one-shot HSE06 on r²SCAN+rVV10 orbitals and geometries run on isolated slab with 5 metal-atom layers built from bulk antipolar Pbca HfO2 in the (211) orientation, ε∥ = -3% (biaxial), both faces clean, (hkl) in the 10.0 × 5.2 × 5.0 Å setting (remark: not checked against measurements; the k-mesh can miss a band edge) finished: electron affinity (from the bulk band edge, mean of both faces) = 2.52 eV